Computed values

With B3LYP-D4/C-PCM, we obtain for the 2nd intermediate in Ge-Si cleavage with OH⁻(aq) as the etching species and the Ge(SiH3)(OH)2-SiH3 cluster standing in for SiGe (2 further explicit waters, etchant at 1 mol/L, associative path; at this point: with the bond broken and a new group on the center) a Ge–Si_LG distance (LG: leaving group) of 4.107 Å.
Calculations on the intermediate state in Ge-Si bond cleavage by HF(aq) in SiGe modeled as the cluster Ge(SiH3)(OH)2-SiH3 (2 further explicit waters, etchant at 1 mol/L, direct path with no adduct; at this point: with the bond broken and a new group on the center) with B3LYP-D4/C-PCM yield a Ge–Si_LG distance (LG: leaving group) of 4.117 Å, a Ge-F bond length (entering group) of 1.792 Å and a bond angle between the newly attached and departing groups of 127 deg.
Calculations on the second transition state in the aqueous cleavage of the Ge-Si bond of Ge(SiH3)3-SiH3 (a cluster model of SiGe) by F⁻ with NH4⁺ (3 further explicit waters, etchant at 1 mol/L, its parts already together, direct path with no adduct; at this point: H transfer) with B3LYP-D4/C-PCM yield a Ge–Si_LG distance (LG: leaving group) of 4.433 Å and an absolute value of the imaginary frequency of 1196 cm^-1.
With B3LYP-D4/C-PCM, we obtain for the intermediate in the aqueous oxidation of the Ge-Si bond of GeH(SiH3)(OH)-SiH3 (a cluster model of SiGe) by H2O2 with HF (3 further explicit waters, etchant at 1 mol/L, its parts already together, multistep oxidation; at this point: with the bond whole) a Ge–Si_LG distance (LG: leaving group) of 2.893 Å.